r2SCAN+rVV10 predicts that Ge₈Hf₄Nb₄Sb₄Te₄Tl [Cmmm, orthorhombic] has a calculated energy gap of 0.00 eV.
r2SCAN+U gives Mo₂O₆W [I4/m, tetragonal] a magnetization M of 0.00 μ_B/atom.